CuPtLaCa [Amm2] by DFT (r2SCAN) (remark: without LO-TO splitting) -> highest zone-center phonon 181 cm⁻¹